DFT results

DFT-LDA gives a neutral vacant Al site (Vac_Al) in alpha-Al2O3 in R-3c, no. 167 (supercell of 40 atoms, under oxygen-rich conditions) (remark: doubtful: it includes the strain energy of another functional's geometry) a defect formation energy of 4.02 eV.